DFT results

gaseous ZrBr⁺, triplet, cation of: zirconium monobromide by ωB97X-D3(BJ) => R_Zr–Br 2.374 Å
gaseous ZrBr2 by PBE0-D3(BJ) (remark: a ground state's spin is unsure) => interatomic distance between the central zirconium atom and the bromine atom of the ligand 2.495 Å, IAO charge on the central Zr 0.77 e, QTAIM charge on the central Zr 1.31 e
gaseous ZrBr2⁺, doublet, cation of: zirconium dibromide by ωB97X-D3(BJ) => centre-to-ligand Zr–Br distance 2.389 Å, angle Br-Zr-Br 112 degrees